Cd4MgZnSe5Te (Cm)
functional: DFT-PBEsol
K_0: 50 GPa